Calculated properties

DFT (PBE) gives μ-Mo6Co7 an average DOS within approximately ±0.4 eV of the Fermi level of 1.163 states/eV per atom, a near-E_F spin polarization of -5.45 % and a largest local magnetic moment (spin contribution) of 1.017 μB.
DFT-LDA gives Co3Ni5Si3Ge [Pm] an average DOS within approximately ±0.4 eV of the Fermi level of 0.600 states/eV per atom.
r2SCAN meta-GGA predicts that YNi4B [P6/mmm] (+1.5% [11-20] uniaxial strain) has an average DOS within approximately ±0.4 eV of the Fermi level of 0.535 states/eV per atom.
r2SCAN meta-GGA gives HfTiTaN3 [P-3m1] an average DOS within approximately ±0.4 eV of the Fermi level of 0.364 states/eV per atom.
DFT (PBEsol) gives InGaSb2 [C222] (applied [010]–[100] shear of +1.5%) an average DOS within approximately ±0.4 eV of the Fermi level of 0.408 states/eV per atom, a ΔE vs. the undeformed cell of 0.374 meV atom⁻¹ and a shear stress of 0.328 GPa.
LAK predicts that BiPd [Cmc21] (+1% uniaxial strain along [100]) has an average DOS within approximately ±0.4 eV of the Fermi level of 0.443 states/eV per atom.
DFT (PBE) gives Ti2GeSi3 [C222] (+1.2% uniaxial strain along [001]) an average DOS within approximately ±0.4 eV of the Fermi level of 0.371 states/eV per atom, a ΔE vs. the undeformed cell of 1.522 meV atom⁻¹ and a tension-positive uniaxial stress of 3.214 GPa.
AM05 gives Mn3NiSb3As5 [Pm] (remark: not the ground state) an average DOS within approximately ±0.4 eV of the Fermi level of 0.611 states/eV per atom, a near-E_F spin polarization of -38.16 % and a largest local magnetic moment (spin contribution) of 1.165 μB.
DFT (PBEsol) predicts that Ag2Ga2SeS3 [P1] (P1 order with 50% unlike pairs) has an average DOS within approximately ±0.4 eV of the Fermi level of 0.182 states/eV per atom and a total-energy difference E − E(ordered C2) of 139.2 meV atom⁻¹.
DFT (PBEsol) gives Mn2IrCu [C2/m] (at the lattice parameters of Mn2IrPd) (remark: doubtful: the average over energy may be far from the value at the Fermi level itself, and can even change the other way) an average DOS within approximately ±0.4 eV of the Fermi level of 0.999 states/eV per atom.
r2SCAN meta-GGA predicts that rutile vanadium dioxide has an average DOS within approximately ±0.4 eV of the Fermi level of 0.470 states/eV per atom, a near-E_F spin polarization of 99.63 % and a largest local magnetic moment (spin contribution) of 1.127 μB.
LDA (VWN) gives MnFe2Pd4Pt5 [Pmm2] an average DOS within approximately ±0.4 eV of the Fermi level of 0.968 states/eV per atom, a near-E_F spin polarization of -25.80 % and a largest local magnetic moment (spin contribution) of 3.723 μB.